formula; space group; system; theory; surface energy of the lowest termination of (001) where La is richest [J/m²]; work function of the lowest termination of (001) where La is richest [eV]
LaCuSi; P6_3/mmc; face: (0 0 1), rich: La; r2SCAN; 0.76; 3.21